1. IrLaO4Rb (I4mm, No. 107), +2% biaxial strain in the (100) plane, other dimensions held: PBE density of states within about 0.2 eV of the Fermi level 0.564 states/eV per atom, energy relative to the unstrained cell 8.145 meV/atom, mean in-plane stress, positive in tension 4.750 GPa
2. AsGaInN (R3m, No. 160): r2SCAN density of states within about 0.2 eV of the Fermi level 0.212 states/eV per atom
3. Al2Pb (P-3m1, No. 164): LAK density of states within about 0.2 eV of the Fermi level 0.453 states/eV per atom, mean Fermi velocity 12.57 10⁵ m/s
4. CdSe2Sn (P4mm, No. 99), on the lattice of CdSnS2: rVV10 density of states within about 0.2 eV of the Fermi level 0.282 states/eV per atom, mean Fermi velocity 4.055 10⁵ m/s
5. Ba2NbO6Sn (P4/mmm, No. 123), at 5 GPa: r2SCAN (remark: doubtful) density of states within about 0.2 eV of the Fermi level 0.339 states/eV per atom
6. TiTaSiGe (Pmmm), +2% biaxial strain in the (001) plane: r2SCAN density of states within about 0.2 eV of the Fermi level 0.439 states/eV per atom, energy relative to the unstrained cell 7.525 meV/atom, mean in-plane stress, positive in tension 3.794 GPa
7. IrMn3 (P63/mmc, No. 194): optB88-vdW density of states within about 0.2 eV of the Fermi level 1.097 states/eV per atom
8. RhV3 (Pm-3n, No. 223): PBE (remark: doubtful) density of states within about 0.2 eV of the Fermi level 0.787 states/eV per atom
9. Bi2RuFeO6 (R3), +1.5% uniaxial strain along [0001]: LDA density of states within about 0.2 eV of the Fermi level 0.780 states/eV per atom, spin polarisation near the Fermi level 17.67 %, largest spin moment on one atom 3.543 μB
10. AuLi2Sn (F-43m, No. 216): PBEsol density of states within about 0.2 eV of the Fermi level 0.250 states/eV per atom, mean Fermi velocity 10.61 10⁵ m/s
11. PdPtSi2 (P21/m, No. 11), -3% biaxial strain in the (001) plane, other dimensions held: PBEsol density of states within about 0.2 eV of the Fermi level 0.230 states/eV per atom, mean in-plane stress, positive in tension -14.28 GPa
12. AgCoSi2 (Pmn21, No. 31), at 6 GPa: PBE density of states within about 0.2 eV of the Fermi level 0.388 states/eV per atom